- IrSn2 [Fm-3m]: optB86b-vdW ΔH_f -0.3 eV atom⁻¹
- orthorhombic YNi4Si [Cmmm]: DFT (r2SCAN) ΔH_f -0.6 eV atom⁻¹
- orthorhombic CaLaGa4 [Imm2]: DFT (r2SCAN) ΔH_f -0.6 eV atom⁻¹
- L10 VIr [P4/mmm]: hybrid DFT (HSE06) ΔH_f -0.6 eV atom⁻¹